Within r2SCAN, Sr2Pd4In5 (Fmmm) is found to have an electronic DOS at the Fermi energy of 0.52 per eV per atom.

Y6Ni2Ge (Immm) was studied in r2SCAN, where its electronic DOS at the Fermi energy equals 0.92 per eV per atom.

RbPtNp2S4 (Cmcm) was studied in r2SCAN, where its electronic DOS at the Fermi energy equals 0.33 per eV per atom.

Y2MnIr4Si3 (P-4m2) was studied in r2SCAN, where its electronic DOS at the Fermi energy equals 0.45 per eV per atom.

MnFe2Zn (P4/mmm) was studied in r2SCAN, where its electronic DOS at the Fermi energy equals 0.63 per eV per atom.

Y2Ir4Ga3Al (P-4m2) was studied in r2SCAN, where its electronic DOS at the Fermi energy equals 0.40 per eV per atom.

W5N6 (P63/mcm) was studied in r2SCAN, where its electronic DOS at the Fermi energy equals 0.070 per eV per atom.

FeInUS3 (Cmcm) was studied in r2SCAN, where its electronic DOS at the Fermi energy equals 0.43 per eV per atom.

La9Sb5O5 (P4/n) was studied in r2SCAN+rVV10, where its electronic DOS at the Fermi energy equals 0.34 per eV per atom.

Zr8FeRh3 (C222) was studied in r2SCAN, where its electronic DOS at the Fermi energy equals 1.17 per eV per atom.

Within r2SCAN, ScRh4Ge6 (I-42m) is found to have an electronic DOS at the Fermi energy of 0.41 per eV per atom.

Sc2ZrZn3 (P4/mmm) was studied in r2SCAN, where its electronic DOS at the Fermi energy equals 0.64 per eV per atom.

TaRuTe4 (Pmn21) was studied in r2SCAN+rVV10, where its electronic DOS at the Fermi energy equals 0.45 per eV per atom.

Within r2SCAN, Ta3VW6 (P2_1/m) is found to have an electronic DOS at the Fermi energy of 0.50 per eV per atom.

Within r2SCAN, La2Pd2Si3 (Cmcm) is found to have an electronic DOS at the Fermi energy of 0.43 per eV per atom.

Li2PtP (R3m) was studied in r2SCAN, where its electronic DOS at the Fermi energy equals 0.27 per eV per atom.

Ta5Nb2Mn (Pbam) was studied in r2SCAN, where its electronic DOS at the Fermi energy equals 1.04 per eV per atom.

La2RuAu (P4/mmm) was studied in r2SCAN, where its electronic DOS at the Fermi energy equals 0.76 per eV per atom.

Within r2SCAN, Y2Pd4Ga3Ge (P-4m2) is found to have an electronic DOS at the Fermi energy of 0.47 per eV per atom.

Within r2SCAN, MgPtZn2 (Pmmn) is found to have an electronic DOS at the Fermi energy of 0.28 per eV per atom.

Within r2SCAN, Y5Ga2Sn2 (Cmce) is found to have an electronic DOS at the Fermi energy of 0.49 per eV per atom.

Within r2SCAN+rVV10, Ca3Cu2Ge2P4 (P-3m1) is found to have an electronic DOS at the Fermi energy of 0.086 per eV per atom.

Within r2SCAN, Ir2Te3 (Pbcn) is found to have an electronic DOS at the Fermi energy of 0.066 per eV per atom.

Ba2InGa4Al3 (P-4m2) was studied in r2SCAN, where its electronic DOS at the Fermi energy equals 0.22 per eV per atom.